Calculated properties

When TaRhNiZn (I4̄m2) is calculated with PBEsol (remark: doubtful: the average over energy may be far from the value at the Fermi level itself, and can even change the other way), the electronic density of states near the Fermi level (within about 0.4 eV) is 0.574 states/eV per atom. We ran r2SCAN on HfZr₅FeNi (Fmm2) (remark: doubtful: it includes the strain energy of another functional's geometry) and found that its E_mix (ref. Hf₆FeNi and Zr₆FeNi, both I4/mmm) is 7.58 meV/atom.